Calculated properties

PBEsol predicts that Ag3GeF7 (R3m) (under uniaxial strain of -1.5% in the [11-20] direction) has a volume of 12.9 Å³/atom.

r2SCAN predicts that Pt4Au3Sn (I4/mmm) has a volume of 16.6 Å³/atom.

PBEsol predicts that PdCu2Si (I-4m2) (remark: doubtful) has a ⟨vF⟩ of 6.936 10⁵ m/s.

LDA gives C18H12N4 (P-1) (under 1 GPa) a calculated energy gap of 1.46 eV.